First-principles data

Crystal	Symmetry	System	Functional	Remark	Result
V3Cu	Cmmm	-	WC	-	density of states N(E) averaged over approximately EF ± 0.2 eV 0.932 states/eV per atom; mean magnitude of the group velocity on the Fermi surface 3.224 10⁵ m/s
Ta2VSiC4	P3m1	-	HSE06	-	density of states N(E) averaged over approximately EF ± 0.2 eV 0.389 states/eV per atom; Voigt–Reuss–Hill shear modulus 81.60 GPa; Hill-averaged Young's modulus 218.0 GPa; C11 357.4 GPa; C12 137.2 GPa; C13 160.7 GPa
cobalt palladium copper nitride (CoPdCu₂N)	P4/mmm	biaxial ε∥ = -3%, (001) plane	r2SCAN+SOC	doubtful	density of states N(E) averaged over approximately EF ± 0.2 eV 0.677 states/eV per atom
rubidium sodium mercury fluoride (RbNaHgF₆)	P312	at the lattice parameters of CsNaHgF₆	HSE06	-	density of states N(E) averaged over approximately EF ± 0.2 eV 1.200 states/eV per atom
platinum boride (Pt₂B)	Fm3̄m	-	LDA	-	density of states N(E) averaged over approximately EF ± 0.2 eV 0.236 states/eV per atom; mean magnitude of the group velocity on the Fermi surface 11.52 10⁵ m/s; ΔE (vs. Pnnm phase) 29.15 meV per atom
HfZrS₃Te	P3m1	biaxial ε∥ = +1.5%, (0001) plane	LAK	-	density of states N(E) averaged over approximately EF ± 0.2 eV 0.171 states/eV per atom
intermetallic Ta₂V	I4/mmm	at the lattice parameters of Ta₂Nb	r2SCAN	-	density of states N(E) averaged over approximately EF ± 0.2 eV 1.647 states/eV per atom; mean magnitude of the group velocity on the Fermi surface 3.717 10⁵ m/s
SnGe₃C₂	P3m1	pressure: 7.5 GPa	r2SCAN	-	density of states N(E) averaged over approximately EF ± 0.2 eV 0.132 states/eV per atom
WNi4	I4/m	+2.4% uniaxial strain along [110], other dimensions held	r2SCAN	-	density of states N(E) averaged over approximately EF ± 0.2 eV 0.885 states/eV per atom; strain energy 7.738 meV per atom; uniaxial stress σ (positive in tension) 8.812 GPa
intermetallic ZnPd₂In	P4/mmm	-	PBEsol	-	density of states N(E) averaged over approximately EF ± 0.2 eV 0.436 states/eV per atom; mean magnitude of the group velocity on the Fermi surface 6.502 10⁵ m/s; Voigt–Reuss–Hill shear modulus 42.63 GPa; Hill-averaged Young's modulus 116.9 GPa; Poisson's ratio from the Hill-averaged bulk and shear moduli 0.371; polycrystalline longitudinal sound velocity 4.439 km/s
copper tungsten bromide (Cu₂WBr₆)	R3̄	-	PBEsol	doubtful: a missing or small moment may come from starting with too little spin, or none	density of states N(E) averaged over approximately EF ± 0.2 eV 0.969 states/eV per atom; largest local magnetic moment (spin contribution) 0.000 Bohr magnetons
SnCSi	P3m1	-	optB88-vdW	-	density of states N(E) averaged over approximately EF ± 0.2 eV 0.369 states/eV per atom
hafnium tin carbide (Hf₃SnC)	Pm3̄m	-	LDA	-	density of states N(E) averaged over approximately EF ± 0.2 eV 0.742 states/eV per atom
calcium platinum silicide (Ca₂Pt₃Si)	R3̄m	-	r2SCAN	-	density of states N(E) averaged over approximately EF ± 0.2 eV 0.435 states/eV per atom
lanthanum gallium silicide (La₂GaSi₂)	P4/mbm	-	r2SCAN	doubtful: the k-mesh, or the interpolation on it, may be too coarse	density of states N(E) averaged over approximately EF ± 0.2 eV 0.496 states/eV per atom
intermetallic In₃Sn₂	P3̄m1	-	r2SCAN+SOC	-	density of states N(E) averaged over approximately EF ± 0.2 eV 0.459 states/eV per atom
HgGaSSe	R3m	-	HSE06+D3(BJ)	-	density of states N(E) averaged over approximately EF ± 0.2 eV 0.449 states/eV per atom
Ta₂CSb	P6₃/mmc	-	r2SCAN	-	density of states N(E) averaged over approximately EF ± 0.2 eV 0.426 states/eV per atom
EuGe2-type barium silicide	-	-	rSCAN	-	density of states N(E) averaged over approximately EF ± 0.2 eV 0.287 states/eV per atom; mean magnitude of the group velocity on the Fermi surface 5.695 10⁵ m/s
lanthanum nickel aluminum germanide (LaNiAl₄Ge₂)	R3̄m	biaxial ε∥ = -2%, (0001) plane	v2-sregTM	-	density of states N(E) averaged over approximately EF ± 0.2 eV 0.219 states/eV per atom
intermetallic ScPt₂In	I4̄m2	-	HISS	-	density of states N(E) averaged over approximately EF ± 0.2 eV 0.229 states/eV per atom; mean magnitude of the group velocity on the Fermi surface 9.299 10⁵ m/s
Zr₃S₅Te	P3m1	-	rVV10	-	density of states N(E) averaged over approximately EF ± 0.2 eV 0.244 states/eV per atom
lanthanum silver silicide (LaAgSi₂)	Cmcm	-	LDA	-	density of states N(E) averaged over approximately EF ± 0.2 eV 0.292 states/eV per atom
intermetallic ZrRuRhZn	Pmmm	-	r2SCAN+rVV10	-	density of states N(E) averaged over approximately EF ± 0.2 eV 0.505 states/eV per atom; mean magnitude of the group velocity on the Fermi surface 4.307 10⁵ m/s
hafnium iron nickel silicide (HfFeNiSi₂)	I4̄m2	-1.6% [001] uniaxial strain	HSE06	-	density of states N(E) averaged over approximately EF ± 0.2 eV 0.294 states/eV per atom; strain energy 2.964 meV per atom; uniaxial stress σ (positive in tension) -4.687 GPa
intermetallic Sr₂RhZn	Amm2	-	HSE06	-	density of states N(E) averaged over approximately EF ± 0.2 eV 0.482 states/eV per atom; mean magnitude of the group velocity on the Fermi surface 4.438 10⁵ m/s
indium aluminum germanide (InAlGe₂)	P4/mmm	at the lattice parameters of InAlSn₂	HSE06	doubtful: it relaxed to a cell whose proportions differ from the given one's by over 8%	density of states N(E) averaged over approximately EF ± 0.2 eV 0.388 states/eV per atom; mean magnitude of the group velocity on the Fermi surface 8.091 10⁵ m/s
V₄CN	P3̄m1	at the lattice parameters of Ta₄CN	PBEsol	-	density of states N(E) averaged over approximately EF ± 0.2 eV 0.866 states/eV per atom; direction-averaged Drude plasma frequency 2.757 eV; free-carrier plasma energy in the ab plane 2.884 eV; ωp ∥ c 2.483 eV; direction-averaged ρλ 15.10 10⁻¹⁶ Ω m²; basal-plane ρλ 13.02 10⁻¹⁶ Ω m²
niobium cobalt nickel silicide (NbCoNiSi₂)	I4̄m2	-	r2SCAN	-	density of states N(E) averaged over approximately EF ± 0.2 eV 0.426 states/eV per atom; spin polarization around the Fermi energy -5.72 %; largest local magnetic moment (spin contribution) 0.743 Bohr magnetons
tantalum zirconium molybdenum phosphide (Ta₂ZrMoP₄)	Pmm2	-	PBEsol	-	density of states N(E) averaged over approximately EF ± 0.2 eV 0.253 states/eV per atom; Voigt–Reuss–Hill shear modulus 117.8 GPa; Hill-averaged Young's modulus 294.9 GPa; Poisson's ratio from the Hill-averaged bulk and shear moduli 0.252; polycrystalline longitudinal sound velocity 6.322 km/s; S-wave velocity of the polycrystalline material 3.643 km/s
intermetallic VPt	P4/mmm	-	r2SCAN-L	-	density of states N(E) averaged over approximately EF ± 0.2 eV 0.727 states/eV per atom; mean magnitude of the group velocity on the Fermi surface 4.336 10⁵ m/s
hafnium palladium nitride (Hf₂PdN)	R3̄m	-	PBEsol	-	density of states N(E) averaged over approximately EF ± 0.2 eV 0.556 states/eV per atom; mean magnitude of the group velocity on the Fermi surface 3.949 10⁵ m/s; Voigt–Reuss–Hill shear modulus 73.77 GPa; Hill-averaged Young's modulus 196.1 GPa; C11 315.6 GPa; C12 117.4 GPa